Simulation summary

* RuFe2Al3 (#123), (110) slab, t_film = 4.1 Å: DFT-PBEsol γ_surf 2.18 J/m²
* HfTi2Sb (#63), (001) slab, t_film = 3.9 Å: MS-PBEl (remark: doubtful: it includes the strain energy of another functional's geometry) γ_surf 1.78 J/m²
* Na2PtS2 (Cmc21), (100) surface, 5.3 Å film: SevenNet-l3i5 (machine-learned potential) γ_surf 1.00 J/m²
* TiVC (#160), (11-20) slab, t_film = 6.0 Å: DFT-r2SCAN γ_surf 3.10 J/m²
* AgMnSe2 (#164), (10-10) slab, t_film = 9.8 Å: DFT-HSE06 (remark: doubtful: it includes the strain energy of another functional's geometry) γ_surf 0.28 J/m²
* Zr4VCN4 (I4mm), (110) surface, 4.5 Å film: SevenNet-l3i5 (machine-learned potential) γ_surf 1.24 J/m²
* Tl2HgBr4 (#12), (100) slab, t_film = 11.8 Å: DFT-r2SCAN γ_surf 0.15 J/m²
* BaAu2InSn (#129), (110) slab, t_film = 7.3 Å: PET-MAD-S 1.6 (machine-learned potential) γ_surf 0.67 J/m²
* Sc2ZnGa (#225), (110) slab, t_film = 11.7 Å: N12 (remark: doubtful: it includes the strain energy of another functional's geometry) γ_surf 1.52 J/m²
* RuPtP (#216), (110) slab, t_film = 3.9 Å: r²SCAN+SOC γ_surf 1.91 J/m²
* Sr2NiCu (#194), (10-10) slab, t_film = 3.6 Å: PET-OMat-S (machine-learned potential) γ_surf 0.77 J/m²
* Ti3Al (Pmmn), (001) surface, 10.1 Å film: DFT-PBEsol γ_surf 2.20 J/m²
* Ca2ZrSnS6 (P21/c), (010) surface, 14.0 Å film: DFT-PBEsol γ_surf 0.58 J/m²
* Sr2LaTe3 (P-3m1), (10-10) surface, 11.9 Å film: r²SCAN+SOC (remark: doubtful: it includes the strain energy of another functional's geometry) γ_surf 0.76 J/m²
* thortveitite-type Co2P2O7, (110) slab, t_film = 10.0 Å: CHGNet 0.3.0 (machine-learned potential) γ_surf 0.18 J/m²
* Pb3Zn2S2Te3 (#8), (010) slab, t_film = 6.1 Å: DFT-r2SCAN γ_surf 0.38 J/m²